Computed values

## rocksalt InN (Fm-3m, #225)
DFT-HSE06 results
calculated smallest valence-to-conduction band separation at the same k-point: 1.92 eV
measured: InN (wurtzite, P63mc): band gap 0.7 eV (298 K, approximate)

## scandium nickel silicide (ScNi2Si2) (I4/mmm, #139)
DFT-r2SCAN results
crystal density: 5.29 g/cm³
E_compound − E_competing phases: -36 meV atom⁻¹
E_coh: 5.34 eV/atom
Fermi-level density of states: 0.68 per eV per atom

## 1.5 µm layer of doped (1 × 10¹⁵/cm³) Ga2AsP
VASP (mBJ) results
V_(BR): 67.2 V
electron ionisation threshold energy: 3.16 eV

## TiN: the TiN(001) surface with 3 Al added and 1 N removed, structure ae3a79
Our DFT code (PBEsol) results
relative energy (starting structure = 0): 0.23 eV